DFT results

## Fe$_5$Ge [P$\bar{3}$m1, #164]
DFT-PBEsol results
formation energy: -0.11 eV per atom

## Sc$_3$O [R$\bar{3}$c, #167]
r²SCAN+rVV10 results
remark: doubtful: it includes the strain energy of another functional's geometry
formation energy: -1.63 eV per atom

## NaSbSe$_2$ [R$\bar{3}$m, #166]
DFT-HSE06 results
remark: doubtful: it includes the strain energy of another functional's geometry
formation energy: -0.67 eV per atom

## LuSe$_5$ [Cmcm, #63]
rev-vdW-DF2 results
formation energy: -0.62 eV per atom

## Ti$_6$PdSn [P3, #143]
DFT-r2SCAN results
formation energy: -0.36 eV per atom

## Zn$_3$Al$_3$Si$_2$TaO$_{14}$ [P321, #150]
MACE-MPA-0 (machine-learned potential) results
formation energy: -2.56 eV per atom

## Ta$_5$Sn$_2$C$_3$ [R$\bar{3}$m, #166]
PET-OMat-S (machine-learned potential) results
formation energy: -0.44 eV per atom

## AuCu$_5$P [P4/mmm, #123]
DFT (LDA) results
formation energy: 0.02 eV per atom

## MgCdHg$_2$S$_4$ [Pmm2, #25]
DFT-PBEsol results
formation energy: -0.59 eV per atom

## TiRu$_2$Ni [P4/mmm, #123]
DFT-PBEsol results
formation energy: -0.30 eV per atom

## Hg$_5$Mg$_2$Se$_7$ [R$\bar{3}$m, #166]
SevenNet-l3i5 (machine-learned potential) results
formation energy: -0.36 eV per atom

## TiAuIn$_2$ [P4/mmm, #123]
DFT-HSE06 results
remark: doubtful: it includes the strain energy of another functional's geometry
formation energy: -0.24 eV per atom

## Ba2TiSnO6 [Fm-3m]
DFT-r2SCAN results
formation energy: -2.98 eV per atom

## Zn2PbS3 [P-3m1]
DFT-PBEsol results
formation energy: -0.52 eV per atom

## RuPt4NiGe4 [Amm2]
DFT-PBEsol results
formation energy: -0.36 eV per atom

## Y$_6$IrO$_{12}$ [R$\bar{3}$, #148]
MACE-MPA-0 (machine-learned potential) results
formation energy: -3.13 eV per atom